First-principles data

[r2SCAN+SOC] Pb2CaI6 (space group #166): VB spin splitting = 0.00 meV, VB spin-splitting coefficient α = 0.00 eV Å, magnitude of the conduction-band spin splitting = 0.00 meV, conduction-band spin-splitting coefficient α = 0.00 eV Å
[DFT (r2SCAN)] TaAsO4 (space group #52): minimum As–O interatomic distance = 1.81 Å, minimum Ta–O interatomic distance = 1.88 Å